## Ge₃Si₃N₈ (space group #146)
mBJ results
effective mass of electrons: 0.35 m0

## ZrTiO₄ (space group #47), -1% uniaxial strain along [001]
r2SCAN meta-GGA results
remark: doubtful
effective mass of electrons: 0.97 m0

## HfSi5C6 (space group P3m1)
GLLB-SC results
effective mass of electrons: 1.56 m0

## Sb2AsPO10 (space group C2)
revPBE+D3(BJ) results
effective mass of electrons: 0.55 m0